First-principles data

Formula	Case	Functional	Principal ¹⁷O hyperfine value (smallest in size) [MHz]	Principal ¹⁷O hyperfine value (middle in size) [MHz]	Principal ¹⁷O hyperfine value (largest in size) [MHz]	Core-polarization part of the isotropic ¹⁷O hyperfine coupling [MHz]
monoclinic ZrO2	complex of chlorine replacing oxygen and tantalum replacing zirconium, charge +1, spin 1/2, on the O site with 3 Zr at a mean 2.09 Å, about C1 symmetry, nucleus: O with 1 Ta at 2.09 Å and 3 Zr at 2.17 to 2.26 Å, 2.09 Å from the atom with the most spin	DFT-HSE06	1.57	2.03	-9.02	1.35